Computed values

## HfGeTe4 (Pmn2_1)
HSE06+D3 results
total magnetic moment per atom: 0.00 μB per atom

## Tl2TeO3 (P6_3)
HSE results
total magnetic moment per atom: 0.00 μB per atom

## CrSr2SbO6 (C2/m)
r2SCAN+U results
formation energy from the elements: -2.62 eV per atom

## KB5C (P4/nmm)
r²SCAN results
total magnetic moment per atom: 0.00 μB per atom

## NaZn2GaTe4 (sodium zinc gallium telluride) (I-42m)
DD-RSH-CAM with spin-orbit coupling results
calculated bandgap energy: 2.21 eV

## CaNb2O6 (calcium niobium oxide) (P-3)
an optimally tuned hybrid (PBE-based, with a spin-orbit correction) results
calculated optimally tuned hybrid-functional separation between the lowest direct gap and the fundamental gap: 0.00 eV

## NaBiS2 (sodium bismuth sulfide) (Cccm)
r2SCAN+rVV10 results
ρ: 5.30 g cm⁻³
energy relative to the most stable decomposition products: 12 meV per atom
cohesive energy per atom: 3.34 eV per atom

## AgYS2 (silver yttrium sulfide) (R-3m)
r²SCAN results
formation energy from the elements: -1.53 eV per atom

## SrMg2MoN4 (strontium magnesium molybdenum nitride) (I-42m)
r2SCAN with independent particles and HSE06's gap, at 589 nm results
optical birefringence at λ = 589 nm (provided ħω is below the direct bandgap): 0.017
index of refraction at λ = 589 nm (if hν is below the direct bandgap): 2.49

## tetragonal TcCsO4
r²SCAN results
total (electronic + ionic) dielectric constant: 5.5

## CaSi2H4I2 (Fmm2)
r²SCAN results
electron density-of-states effective mass: 1.69 m0
minimum directional electron effective mass: 0.47 m0
electron effective mass in the heaviest direction: 27.85 m0
interband spacing to the next-higher band at the electron band edge: 0.22 eV
DOS effective mass m_d* for holes: 1.55 m0
effective hole mass m_h* along the direction of smallest mass: 0.19 m0

## zircon-type VBiO4
r²SCAN results
ρ: 6.26 g cm⁻³
energy relative to the most stable decomposition products: -61 meV per atom
cohesive energy per atom: 5.17 eV per atom
measured: density = 6.25 g/cm³ (dreyerite, X-ray)

## HoBiTe3 (R3c)
r²SCAN results
remark: 4f moments left out
total magnetic moment per atom: 0.00 μB per atom

## ScTaO4 (scandium tantalum oxide) (I4_1md)
GGA-PBEsol results
calculated bandgap energy: 3.22 eV

## KAlF4 (potassium aluminum fluoride) (P-62m)
HSE results
calculated E_g (direct): 9.35 eV

## CaZn intermetallic (Cmcm)
r²SCAN results
line resistivity at 8 nm linewidth and 300 K (square cross-section, r2SCAN): 17.0 micro-ohm cm

## Li2Si5O11 (C2)
r2SCAN+rVV10 results
formation energy from the elements: -2.92 eV per atom

## Sc2Cl3 (C2/m)
r2SCAN+rVV10 results
lowest optical phonon frequency: 99 cm^-1
maximum zone-center phonon frequency with LO-TO splitting: 332 cm^-1

## Pb4AlSb3O13 (R3m)
r²SCAN results
formation energy from the elements: -1.72 eV per atom

## Ca3HgGe (calcium mercury germanide) (P4/nmm)
r2SCAN, from the Fermi surface results
⟨ħω_p⟩: 3.44 eV

## CaIrGeH (P4/nmm)
r²SCAN results
minimum over directions of the r2SCAN phonon-limited resistivity ρ at 300 K: 22.57 micro-ohm cm
ratio of the largest to the smallest principal resistivity calculated with r2SCAN: 2.51
phonon-limited resistivity at 77 K from the Ziman formula (r2SCAN): 4.85 micro-ohm cm
r2SCAN phonon-limited TCR at 300 K: 0.37 % per K
Drude relaxation time at 300 K: 18.8 fs
r2SCAN plasma frequency: 3.03 eV

## Cs3Hg2F7 (cesium mercury fluoride) (I4/mmm)
r²SCAN results
optical dielectric constant calculated with r2SCAN: 2.74

## Ba3Mg4Cd2As6 (barium magnesium cadmium arsenide) (P31m), temperature: 300, bands: hse06, carriers: electrons, doping: 19
r2SCAN's bands fitted to HSE06's (with spin-orbit coupling) results
bandgap of the input band structure (HSE06 with SOC): 1.50 eV

## H2Si2O3 (Fdd2)
HSE results
calculated bandgap energy: 8.40 eV

## KCrTe2 (R-3m)
r²SCAN results
remark: the magnetic order is undecided
total magnetic moment per atom: 0.75 μB per atom

## Li3AgCr2O8 (lithium silver chromium oxide) (P-4), without spin polarization
r²SCAN results
ρ: 3.21 g cm⁻³
cohesive energy per atom: 4.52 eV per atom

## K2HfSe3 (potassium hafnium selenide) (C2/m)
r²SCAN results
optical dielectric constant calculated with r2SCAN: 5.41

## NbBeAs (P4/nmm)
r²SCAN results
formation energy from the elements: -0.03 eV per atom

## InTe (P-3m1)
r2SCAN+rVV10 results
formation energy from the elements: -0.43 eV per atom
measured: InTe (I4/mcm): formation enthalpy = -17.2 kcal/mol (298 K)

## Ge3SbTe4I (P3m1), gap: own, wavelength: 589, thickness: 500
r2SCAN+rVV10 results
calculated absorption onset offset E_onset − E_g: 0.03 eV
calculated Kane energy E_P of the lowest direct interband transition: 0.42 eV
spread of the absorption onset energy E_onset between polarisations: 0.05 eV
absorption coefficient at 589 nm: 62.87 per μm
maximum theoretical power conversion efficiency (PCE) of a solar absorber layer 500 nm thick: 2.3 %
index of refraction at 589 nm: 4.63

## CuGaGe2P4 (P-42c)
r²SCAN results
directionally averaged lattice thermal conductivity κ_l at 300 K for a monoisotopic composition (Peierls–Boltzmann equation, r2SCAN): 57.42 W m-1 K-1
four-phonon contribution to the total scattering rate of heat-carrying phonons at 300 K (BTE, r2SCAN): 10 %
relative increase in r²SCAN κ_lat at T = 300 K on removing phonon-isotope scattering: 9.2 %

## BaHoNi2O6 (R3)
PBEsol, harmonic results
lowest non-acoustic phonon frequency at Γ using the PBEsol functional (negative values denote imaginary modes): 134 cm^-1
highest Γ-point phonon frequency without LO-TO splitting (PBEsol): 570 cm^-1
lowest cell-doubling zone-boundary phonon frequency from PBEsol (imaginary frequencies given as negative): 39 cm^-1
largest imaginary phonon frequency from PBEsol (shown as negative, 0 if none): 0 cm^-1
maximum lattice vibrational frequency at the PBEsol level: 570 cm^-1
PBEsol mean phonon frequency ⟨ω⟩: 294 cm^-1